{"formula": "one added water molecule (whole or as two hydroxyls) in amorphous InGaZnO4 (cooled at 270 K/ps)", "case": "at a site beside a void where it rests at charge 0 as two hydroxyls, with O bonded to Ga at 1.88 Å, In at 2.14 Å, and O bonded to Ga at 1.90 Å, In at 2.24 Å", "xc": "HISS", "remark": "a learned potential made the glass; not checked against measurements, and a related check on crystals missed; one site in one model; includes a lasting rearrangement of the glass", "energy of two hydroxyls relative to the intact molecule [eV]": -0.46}
{"formula": "one added water molecule (whole or as two hydroxyls) in amorphous In-Ga oxide (In:Ga = 2:1)", "case": "at a site beside a void where it rests at charge 0 as two hydroxyls, with O bonded to Ga at 1.91 Å, In at 2.25 Å, and O bonded to In at 2.09 Å, In at 2.13 Å", "xc": "DFT-r2SCAN", "remark": "a learned potential made the glass; not checked against measurements, and a related check on crystals missed; one site in one model", "energy of two hydroxyls relative to the intact molecule [eV]": -0.68}
{"formula": "water molecule taken up intact or as two OH groups by an amorphous oxide of indium, gallium and zinc in the atomic ratio 1:4:1", "case": "at a site beside a void where it rests at charge 0 as two hydroxyls, with O bonded to Ga at 1.97 Å, In at 2.19 Å, and O bonded to Ga at 1.97 Å, Ga at 2.04 Å, Zn at 2.44 Å", "xc": "DFT-HSE06", "remark": "a learned potential made the glass; not checked against measurements, and a related check on crystals missed; one site in one model; includes a lasting rearrangement of the glass", "energy of two hydroxyls relative to the intact molecule [eV]": -0.23}
{"formula": "one added water molecule (whole or as two hydroxyls) in amorphous In-Ga-Zn oxide (In:Ga:Zn = 10:1:1)", "case": "at a site beside a void where it rests at charge 0 as two hydroxyls, with O bonded to In at 2.18 Å, In at 2.29 Å, In at 2.45 Å, and O bonded to Zn at 2.07 Å, In at 2.29 Å, In at 2.44 Å", "xc": "DD-PBE0", "remark": "a learned potential made the glass; not checked against measurements, and a related check on crystals missed; one site in one model; includes a lasting rearrangement of the glass", "energy of two hydroxyls relative to the intact molecule [eV]": -0.76}
{"formula": "one added water molecule (whole or as two hydroxyls) in amorphous In-Ga oxide (In:Ga = 1:5)", "case": "at a site beside a void where it rests at charge 0 as two hydroxyls, with O bonded to Ga at 1.88 Å, Ga at 1.90 Å, and O bonded to Ga at 1.96 Å, Ga at 2.10 Å", "xc": "DFT-r2SCAN", "remark": "a learned potential made the glass; not checked against measurements, and a related check on crystals missed; one site in one model", "energy of two hydroxyls relative to the intact molecule [eV]": -0.41}
{"formula": "one added water molecule (whole or as two hydroxyls) in amorphous In-Ga oxide (In:Ga = 3:1)", "case": "at a site beside a void where it rests at charge 0 as two hydroxyls, with O bonded to Ga at 1.94 Å, In at 2.18 Å, and O bonded to In at 2.21 Å, In at 2.23 Å", "xc": "HISS", "remark": "a learned potential made the glass; not checked against measurements, and a related check on crystals missed; one site in one model", "energy of two hydroxyls relative to the intact molecule [eV]": -1.15}
{"formula": "single water molecule introduced into a-Ga2O3 (remaining whole or reacting to form two -OH groups)", "case": "at a site beside a void where it rests at charge 0 as a whole molecule, with O bonded to Ga at 2.20 Å", "xc": "HISS", "remark": "a learned potential made the glass; not checked against measurements, and a related check on crystals missed; one site in one model", "energy of two hydroxyls relative to the intact molecule [eV]": -0.04}
{"formula": "one added water molecule (whole or as two hydroxyls) in amorphous In-Ga oxide (In:Ga = 1:2)", "case": "at a site beside a void where it rests at charge 0 as two hydroxyls, with O bonded to Ga at 1.97 Å, In at 2.20 Å, In at 2.64 Å, and O bonded to Ga at 1.90 Å, Ga at 1.97 Å", "xc": "DD-PBE0", "remark": "a learned potential made the glass; not checked against measurements, and a related check on crystals missed; one site in one model", "energy of two hydroxyls relative to the intact molecule [eV]": -1.23}
{"formula": "water molecule taken up intact or as two OH groups by an amorphous oxide of indium, gallium and zinc in the atomic ratio 1:1:4", "case": "at a site beside a void where it rests at charge 0 as two hydroxyls, with O bonded to Zn at 2.11 Å, In at 2.26 Å, and O bonded to Zn at 1.97 Å, Zn at 2.08 Å, Zn at 2.18 Å", "xc": "DD-PBE0", "remark": "a learned potential made the glass; not checked against measurements, and a related check on crystals missed; one site in one model; includes a lasting rearrangement of the glass", "energy of two hydroxyls relative to the intact molecule [eV]": -0.56}
{"formula": "water molecule taken up intact or as two OH groups by an amorphous oxide of indium, gallium and zinc in the atomic ratio 3:1:2", "case": "at a site beside a void where it rests at charge 0 as two hydroxyls, with O bonded to Ga at 2.10 Å, In at 2.31 Å, In at 2.42 Å, and O bonded to Ga at 1.93 Å, In at 2.12 Å, Zn at 2.40 Å", "xc": "HISS", "remark": "a learned potential made the glass; not checked against measurements, and a related check on crystals missed; one site in one model; includes a lasting rearrangement of the glass", "energy of two hydroxyls relative to the intact molecule [eV]": -0.73}
{"formula": "one added water molecule (whole or as two hydroxyls) in amorphous Ga-Zn oxide (Ga:Zn = 2:1)", "case": "at a site beside a void where it rests at charge 0 as two hydroxyls, with O bonded to Zn at 1.98 Å, Zn at 2.31 Å, and O bonded to Ga at 1.91 Å, Zn at 1.98 Å", "xc": "DFT-HSE06", "remark": "a learned potential made the glass; not checked against measurements, and a related check on crystals missed; one site in one model; includes a lasting rearrangement of the glass", "energy of two hydroxyls relative to the intact molecule [eV]": 0.02}
{"formula": "water molecule taken up intact or as two OH groups by an amorphous oxide of indium, gallium and zinc in the atomic ratio 2:3:1", "case": "at a site beside a void where it rests at charge 0 as two hydroxyls, with O bonded to Ga at 1.93 Å, In at 2.21 Å, and O bonded to Zn at 2.04 Å, In at 2.19 Å", "xc": "HSE06 (relaxed in HSE06)", "remark": "a learned potential made the glass; not checked against measurements, and a related check on crystals missed; one site in one model", "energy of two hydroxyls relative to the intact molecule [eV]": -0.99}
{"formula": "one added water molecule (whole or as two hydroxyls) in amorphous In-Ga-Zn oxide (In:Ga:Zn = 1:1:2)", "case": "at a site beside a void where it rests at charge 0 as two hydroxyls, with O bonded to Ga at 1.86 Å, In at 2.21 Å, and O bonded to Zn at 1.96 Å, Zn at 2.11 Å, In at 2.22 Å", "xc": "DFT-r2SCAN", "remark": "a learned potential made the glass; not checked against measurements, and a related check on crystals missed; one site in one model", "energy of two hydroxyls relative to the intact molecule [eV]": -0.88}
{"formula": "one added water molecule (whole or as two hydroxyls) in amorphous In-Zn oxide (In:Zn = 5:1)", "case": "mean over sites beside voids", "xc": "DFT-HSE06", "remark": "a learned potential made the glass; not checked against measurements, and a related check on crystals missed", "energy of two hydroxyls relative to the intact molecule [eV]": -0.72}
{"formula": "water molecule taken up intact or as two OH groups by an amorphous oxide of indium, gallium and zinc in the atomic ratio 4:2:3", "case": "at a site beside a void where it rests at charge 0 as two hydroxyls, with O bonded to Zn at 2.12 Å, In at 2.18 Å, In at 2.21 Å, and O bonded to In at 2.19 Å, In at 2.25 Å, In at 2.43 Å", "xc": "HSE06 (relaxed in HSE06)", "remark": "a learned potential made the glass; not checked against measurements, and a related check on crystals missed; one site in one model", "energy of two hydroxyls relative to the intact molecule [eV]": -0.73}
{"formula": "one added water molecule (whole or as two hydroxyls) in amorphous In-Zn oxide (In:Zn = 1:2)", "case": "at a site beside a void where it rests at charge 0 as two hydroxyls, with O bonded to Zn at 1.99 Å, Zn at 2.14 Å, In at 2.27 Å, and O bonded to Zn at 2.09 Å, In at 2.17 Å", "xc": "HISS", "remark": "a learned potential made the glass; not checked against measurements, and a related check on crystals missed; one site in one model; includes a lasting rearrangement of the glass", "energy of two hydroxyls relative to the intact molecule [eV]": -1.36}
{"formula": "one added water molecule (whole or as two hydroxyls) in amorphous In-Zn oxide (In:Zn = 1:3)", "case": "at a site beside a void where it rests at charge 0 as two hydroxyls, with O bonded to Zn at 2.01 Å, Zn at 2.04 Å, Zn at 2.06 Å, and O bonded to Zn at 2.04 Å, Zn at 2.08 Å, Zn at 2.09 Å", "xc": "HISS", "remark": "a learned potential made the glass; not checked against measurements, and a related check on crystals missed; one site in one model", "energy of two hydroxyls relative to the intact molecule [eV]": -1.32}
{"formula": "one added water molecule (whole or as two hydroxyls) in amorphous Ga-Zn oxide (Ga:Zn = 1:5)", "case": "at a site beside a void where it rests at charge 0 as two hydroxyls, with O bonded to Ga at 1.90 Å, Zn at 2.01 Å, Zn at 2.10 Å, and O bonded to Zn at 1.95 Å, Zn at 2.06 Å", "xc": "DD-PBE0", "remark": "a learned potential made the glass; not checked against measurements, and a related check on crystals missed; one site in one model; includes a lasting rearrangement of the glass", "energy of two hydroxyls relative to the intact molecule [eV]": -0.55}
{"formula": "water molecule taken up intact or as two OH groups by an amorphous oxide of indium, gallium and zinc in the atomic ratio 1:3:2", "case": "at a site beside a void where it rests at charge 0 as two hydroxyls, with O bonded to Zn at 1.94 Å, In at 2.14 Å, Zn at 2.39 Å, and O bonded to Zn at 2.04 Å, In at 2.18 Å, In at 2.42 Å", "xc": "DFT-r2SCAN", "remark": "a learned potential made the glass; not checked against measurements, and a related check on crystals missed; one site in one model", "energy of two hydroxyls relative to the intact molecule [eV]": -0.39}
{"formula": "water molecule taken up intact or as two OH groups by an amorphous oxide of indium, gallium and zinc in the atomic ratio 2:1:2", "case": "at a site beside a void where it rests at charge 0 as two hydroxyls, with O bonded to Ga at 2.10 Å, Zn at 2.19 Å, In at 2.28 Å, and O bonded to Ga at 1.92 Å, Zn at 2.20 Å, In at 2.22 Å", "xc": "HISS", "remark": "a learned potential made the glass; not checked against measurements, and a related check on crystals missed; one site in one model", "energy of two hydroxyls relative to the intact molecule [eV]": 0.26}
{"formula": "water molecule taken up intact or as two OH groups by an amorphous oxide of indium, gallium and zinc in the atomic ratio 4:1:1", "case": "at a site beside a void where it rests at charge 0 as two hydroxyls, with O bonded to In at 2.17 Å, In at 2.22 Å, In at 2.26 Å, and O bonded to In at 2.24 Å, In at 2.24 Å", "xc": "HISS", "remark": "a learned potential made the glass; not checked against measurements, and a related check on crystals missed; one site in one model; includes a lasting rearrangement of the glass", "energy of two hydroxyls relative to the intact molecule [eV]": -0.09}
{"formula": "one added water molecule (whole or as two hydroxyls) in amorphous In-Ga-Zn oxide (In:Ga:Zn = 5:1:3)", "case": "mean over sites beside voids", "xc": "HSE06 (relaxed in HSE06)", "remark": "a learned potential made the glass; not checked against measurements, and a related check on crystals missed", "energy of two hydroxyls relative to the intact molecule [eV]": -0.88}
{"formula": "one added water molecule (whole or as two hydroxyls) in amorphous In-Zn oxide (In:Zn = 1:1)", "case": "at a site beside a void where it rests at charge 0 as two hydroxyls, with O bonded to Zn at 1.99 Å, Zn at 2.10 Å, In at 2.30 Å, and O bonded to In at 2.15 Å, In at 2.23 Å", "xc": "HISS", "remark": "a learned potential made the glass; not checked against measurements, and a related check on crystals missed; one site in one model", "energy of two hydroxyls relative to the intact molecule [eV]": -0.48}
{"formula": "water molecule taken up intact or as two OH groups by an amorphous oxide of indium, gallium and zinc in the atomic ratio 3:2:1", "case": "at a site beside a void where it rests at charge 0 as two hydroxyls, with O bonded to In at 2.19 Å, In at 2.27 Å, In at 2.38 Å, and O bonded to Ga at 1.96 Å, Ga at 2.02 Å", "xc": "DD-PBE0", "remark": "a learned potential made the glass; not checked against measurements, and a related check on crystals missed; one site in one model", "energy of two hydroxyls relative to the intact molecule [eV]": -0.12}
{"formula": "single water molecule introduced into a-In2O3 (remaining whole or reacting to form two -OH groups)", "case": "at a site beside a void where it rests at charge 0 as two hydroxyls, with O bonded to In at 2.14 Å, In at 2.21 Å, In at 2.64 Å, and O bonded to In at 2.25 Å, In at 2.29 Å, In at 2.30 Å", "xc": "HSE06 (relaxed in HSE06)", "remark": "a learned potential made the glass; not checked against measurements, and a related check on crystals missed; one site in one model; includes a lasting rearrangement of the glass", "energy of two hydroxyls relative to the intact molecule [eV]": -0.85}
{"formula": "water molecule taken up intact or as two OH groups by an amorphous oxide of indium, gallium and zinc in the atomic ratio 3:1:1", "case": "mean over sites beside voids", "xc": "DFT-r2SCAN", "remark": "a learned potential made the glass; not checked against measurements, and a related check on crystals missed", "energy of two hydroxyls relative to the intact molecule [eV]": -0.43}
{"formula": "water molecule taken up intact or as two OH groups by an amorphous oxide of indium, gallium and zinc in the atomic ratio 1:2:1", "case": "at a site beside a void where it rests at charge 0 as two hydroxyls, with O bonded to Ga at 1.92 Å, Ga at 2.03 Å, and O bonded to Ga at 1.92 Å, Ga at 2.03 Å", "xc": "DFT-HSE06", "remark": "a learned potential made the glass; not checked against measurements, and a related check on crystals missed; one site in one model; includes a lasting rearrangement of the glass", "energy of two hydroxyls relative to the intact molecule [eV]": -0.45}
{"formula": "one added water molecule (whole or as two hydroxyls) in amorphous In-Ga-Zn oxide (In:Ga:Zn = 2:1:1)", "case": "at a site beside a void where it rests at charge 0 as two hydroxyls, with O bonded to In at 2.15 Å, In at 2.18 Å, In at 2.45 Å, and O bonded to Zn at 1.95 Å, In at 2.11 Å", "xc": "DFT-HSE06", "remark": "a learned potential made the glass; not checked against measurements, and a related check on crystals missed; one site in one model", "energy of two hydroxyls relative to the intact molecule [eV]": -0.33}
{"formula": "one added water molecule (whole or as two hydroxyls) in amorphous Ga-Zn oxide (Ga:Zn = 5:1)", "case": "at a site beside a void where it rests at charge 0 as two hydroxyls, with O bonded to Ga at 1.93 Å, Ga at 2.10 Å, and O bonded to Ga at 1.90 Å, Ga at 1.97 Å", "xc": "DD-PBE0", "remark": "a learned potential made the glass; not checked against measurements, and a related check on crystals missed; one site in one model", "energy of two hydroxyls relative to the intact molecule [eV]": -0.03}